rhombohedral ordered Sn0.2Ge0.8 (space group R3m) was studied in GFN1-xTB (tight binding), where its shear modulus (Hill average) equals 25.85 GPa, its Young's modulus (Hill average) equals 68.50 GPa, its elastic constant C11 equals 98.26 GPa, its elastic constant C12 equals 49.24 GPa, its elastic constant C13 equals 44.42 GPa and its elastic constant C33 equals 114.7 GPa. Na2Li3InO4 (space group C2) was studied in HSE06, where its shear modulus (Hill average) equals 29.35 GPa, its Young's modulus (Hill average) equals 76.64 GPa, its highest zone-centre vibration of the computed cell equals 600.9 cm⁻¹, its energy of mixing from Li5InO4 and Na5InO4 in the C2/m structure equals 34.09 meV/atom, its Poisson's ratio (Hill average) equals 0.306 and its longitudinal speed of sound in a polycrystal equals 5.629 km/s.